Calculated properties

r²SCAN gives NaCl-type LuS (remark: not checked against measurements; the phonons aren't converged) a ρ₀λ figure of merit in the constant-mean-free-path approximation of 9.34 ×10⁻¹⁶ Ω m². HSE06 predicts that hexagonal TiPdGe (P6̄2m, #189) (structure optimized with r2SCAN) has a product of bulk resistivity and electron mean free path for current along a, with constant mean free path of 77.5 ×10⁻¹⁶ Ω m², a ρ₀λ product along c (constant mean free path approximation) of 52.4 ×10⁻¹⁶ Ω m² and a resistivity scaling figure of merit ρλ (constant-λ approximation, from orientation-averaged σ) of 66.8 ×10⁻¹⁶ Ω m².